Calculated properties

capacitor stack at 0 V (film: wurtzite Al0.75Sc0.25N (0001), both electrodes: B-terminated TiB2 (0001)), 8 cation layers thick, ordered alloy with zigzag minority-cation chains, AlB2-type TiB2 strained to match the film, abrupt interfaces, single domain by r2SCAN+rVV10 (remark: this method missed its lab check; the electrode is strained by up to 6.8%; includes any change in the interface's bonding) -> n-type SBH difference between polarization states (away from minus toward the electrode) -1.32 eV, thick-film-scaled change in the interfacial barrier EC − EF on ferroelectric switching (P away from minus toward the electrode) -1.23 eV, λ_eff of the electrode/film interface -0.046 angstrom
amorphous HfO2 with 6.7×10¹⁴ OH/cm², reaction O-[C3H9Si]* + Hf(OtBu)4 → O-Hf(OtBu)3* + [C3H9Si]OtBu (Hf(OtBu)4 = tetrakis(tert-butoxo)hafnium) at a full inhibitor layer of (dimethylamino)trimethylsilane (bound by SiMe3(NMe2) + H* → SiC3H9* + C2H7N; 2.5 per nm²), A = 1.19 nm² per cell by ωB97M-V//r2SCAN+rVV10 (remark: not checked against measurements; crowded by its periodic images; one patch of a glass that a learned potential made) -> activation energy from the adsorbed state 1.84 eV
tetragonal tin monoxide, K at the Sn position (K_Sn) by r2SCAN+rVV10 with HSE06 band edges (remark: this method missed its lab check) -> highest stable charge q 0.00 e, lower limit of the stable charge states -1 e
zinc-blende gallium arsenide, Cu-H pair (Cu_Ga–H_i), most stable geometry for each charge state by HSE06 -> diagonal component of the isotropic elastic dipole tensor, P11 = P22 = P33 (charge state -1, EF at VBM, positive for lattice expansion) 2.7 eV